{"formula": "orthorhombic Cr2MgO5", "sg": "Cmcm, #63", "case": "on the lattice of MgV2O5", "xc": "HISS", "total magnetic moment per atom [μB/atom]": 0.50}
{"formula": "monoclinic BiCuMgK3O6", "sg": "C2, #5", "xc": "HSE06", "density [g/cm³]": 5.179, "average nearest-neighbor distance [Å]": 2.210, "unit-cell edge length a [Å]": 5.464, "b [Å]": 9.875, "unit-cell edge length c [Å]": 6.299, "conventional-cell β [deg]": 105.7}
{"formula": "tetragonal CdAuLaGe2", "sg": "I-4m2, #119", "xc": "GGA-PBEsol", "remark": "without LO-TO splitting", "highest phonon wavenumber at q = 0 (without LO–TO splitting) [cm⁻¹]": 240}
{"formula": "tetragonal Ni2TiCoN", "sg": "P4/mmm, #123", "xc": "PBEsol+SOC", "remark": "doubtful", "density of states within about 0.4 eV of the Fermi energy [states/eV per atom]": 1.392, "largest local magnetic moment (spin contribution) [μ_B]": 0.002}
{"formula": "AlIn3S2Se4", "sg": "P1", "xc": "r²SCAN", "⟨ε∞⟩": 5.813, "zero-frequency electronic refractive index (directional average)": 2.411}
{"formula": "monoclinic ScSbSe3", "sg": "P21/m, #11", "xc": "N12", "remark": "doubtful", "⟨ε∞⟩": 13.07, "zero-frequency electronic refractive index (directional average)": 3.615}
{"formula": "rhombohedral Cu3Mg3Ge", "sg": "R-3m, #166", "xc": "HSE06", "minimum optical phonon frequency ω_min at the Γ point (imaginary modes negative) [cm⁻¹]": -45.34}
{"formula": "trigonal Ga6P2AsSb3", "sg": "P3m1, #156", "case": "+3.6% uniaxial strain along [0001]", "xc": "PET-MAD-S 1.6 (machine-learned potential)", "energy relative to the unstrained structure [meV atom⁻¹]": 10.74, "uniaxial stress (tension positive) [GPa]": 3.821}
{"formula": "chalcopyrite GaCuSe2", "sg": "I-42d, #122", "case": "at 4 GPa", "xc": "r2SCAN0", "calculated min. direct gap [eV]": 2.491, "measured": "GaCuSe2 (chalcopyrite, I-42d) at ambient pressure: band gap 1.67 eV"}
{"formula": "cubic AlIrRuHf", "sg": "F-43m, #216", "case": "+1% uniaxial strain along [111]", "xc": "HSEsol", "calculated band gap Eg [eV]": 0.58}
{"formula": "tetragonal Cu2Al3Mo", "sg": "P4/mmm, #123", "xc": "GGA-PBEsol", "free-carrier plasma energy averaged over all directions [eV]": 6.301, "free-carrier plasma energy in the ab plane [eV]": 6.138, "bare c-axis plasma frequency ωp,c [eV]": 6.615, "mean ρ0 × λ over crystal directions [10⁻¹⁶ Ω m²]": 8.364, "resistivity–mean free path product in the basal plane [10⁻¹⁶ Ω m²]": 8.678, "(ρλ)_c [10⁻¹⁶ Ω m²]": 7.800}
{"formula": "MgHg4O5", "sg": "I4/m", "xc": "GGA-PBEsol", "remark": "without LO-TO splitting", "highest phonon wavenumber at q = 0 (without LO–TO splitting) [cm⁻¹]": 381}
{"formula": "tetragonal InSc2MgN", "sg": "P4/mmm, #123", "xc": "MACE-MPA-0 (machine-learned potential)", "volume per atom [Å3/atom]": 17.4}
{"formula": "rhombohedral AlGeTe", "sg": "R-3m, #166", "xc": "rev-vdW-DF2", "CBM effective mass [m_e]": 0.05}
{"formula": "rhombohedral Al3FeZr2", "sg": "R-3m, #166", "xc": "EAM (force field)", "remark": "doubtful: it relaxed to a cell whose proportions differ from the given one's by over 8%", "volume per atom [Å3/atom]": 17.1}
{"formula": "tetragonal Ga2ZnBaSi", "sg": "I-4m2, #119", "xc": "BEEF-vdW", "heat of formation [eV atom⁻¹]": -0.30}